Calculated properties

With r²SCAN+rVV10, we obtain for an M-phase (P21/c) HfO₂ (001) film with 6 layers of metal ions and vacuum on both sides (2×1 cell, bare, 1 Be on Hf sites and 1 O vacancy per 53 Å² cell, dopants in the middle layers) (remark: not checked against measurements; the doped film is only metastable) a dopant solution energy per Be atom, wurtzite BeO consumed and monoclinic HfO₂ released of 3.089 eV per Be and a magnitude of the change in the vacuum-level step ΔE_vac due to doping of 0.97 eV.

With PBEsol on r²SCAN+rVV10 geometries, we obtain for free-standing rs-MgO(100) (bulk space group Fm-3m, thickness of 7 cation layers) (3×3 cell, bare, 1 Be_Mg per 79 Å² cell, dopants in the second cation layer) (remark: not checked against measurements) a solution energy (taking up wurtzite BeO and giving off rock-salt MgO) of 1.597 eV per Be and a change in the vacuum level difference across the slab relative to the undoped slab (surface closer to the dopants minus surface farther away) of -0.29 eV.

Calculations on a free-standing (001) film of 6 cation layers cut from polar orthorhombic (Pca21) Hf0.5Zr0.5O2 (polar axis c, Hf and Zr in alternate planes, 1×2 cell, with 2 × (OH⁻ added on the positive face and H⁺ added on the negative face), doped with 1 Be for Hf and 1 O vacancy per 53 Å² cell, dopants in the outermost cation layer at the polarization's positive face) with LDA on r²SCAN+rVV10 geometries (remark: not checked against measurements; includes a lasting rearrangement of the host) yield a dopant solution energy per Be atom, wurtzite BeO consumed and monoclinic HfO₂ released of 0.897 eV per Be.